ZB GaAs, Se(As)–Be(Ga) center, defect charge 0, point group C3v | r²SCAN | average distance between the defect Be and its 3 neighbouring As atoms in a supercell of 64 lattice sites sampled at a single k-point 2.283 Å | total magnetic moment (spin contribution) 0 μB